C6NNb2Ti5 (space group P1) was studied in r2SCAN+rVV10, where its density of states within about 0.4 eV of the Fermi level equals 0.271 states/eV per atom.
Mn replacing Mg in rock salt MgSe (on 1 of 27 sublattice sites) was studied in HSE, where its substitution energy equals 0.8 eV.
Within r2SCAN+SOC, AlHf3N (space group Cmcm) is found to have a density of states within about 0.4 eV of the Fermi level of 0.467 states/eV per atom.
Within HSE, orthorhombic perovskite BaO3Ti is found to have a calculated widest gap near the Fermi level of 3.878 eV and a calculated gap between filled and empty levels of 3.878 eV. Measurements on BaO3Ti (tetragonal perovskite) find a band gap of 3.2 eV (approximate value).
Within r²SCAN, CoIr3Zr4 (space group Pm) is found to have a density of states within about 0.4 eV of the Fermi level of 0.631 states/eV per atom.
Y substituting for Ag in AgBC4N4 (space group P-43m) (1 in 4) was studied in HSE, where its calculated widest gap near the Fermi level equals 4.258 eV, its calculated gap between filled and empty levels equals 0.804 eV, its net spin moment of the cell equals 2 μB and its largest spin moment on one atom equals 0.610 μB.
Within HSE, a neutral Al vacancy (site 4 of 4) in ScHf2Al9 (space group P4/mmm) (24-atom cell) is found to have a density of states within about 0.4 eV of the Fermi level of 0.297 states/eV per atom.
The (010) surface of KNO2 (space group P21/c) (9.5 Å film) was studied in HSE, where its calculated smallest direct gap equals 4.327 eV.
Within GGA-PBEsol, C2N2SSc8Se3 (space group C2/m) is found to have a density of states within about 0.4 eV of the Fermi level of 0.269 states/eV per atom and an energy of mixing from Sc4CNSe2 and Sc4CNS2 in the P2/m structure of 7.282 meV/atom.
Within r²SCAN, the O6Ta2V (010) surface (space group C2/m) (film thickness 5.6 Å) (remark: doubtful: two programs disagree under PBEsol) is found to have a net moment of 0.3 μB per atom.
Within HSE, Rb replacing K in AuK2Na3O4 (space group C2/m) (on 1 of 6 sublattice sites) is found to have a calculated widest gap near the Fermi level of 3.214 eV and a calculated gap between filled and empty levels of 3.214 eV.
C substituting for N (next to 1 Ge and 3 Si) in ZrGe2Si3N8 (space group Imm2) (1 in 16) was studied in DD-r2SCANH, where its calculated widest gap near the Fermi level equals 1.762 eV, its calculated gap between filled and empty levels equals 0.000 eV, its net spin moment of the cell equals 1 μB and its largest spin moment on one atom equals 0.332 μB.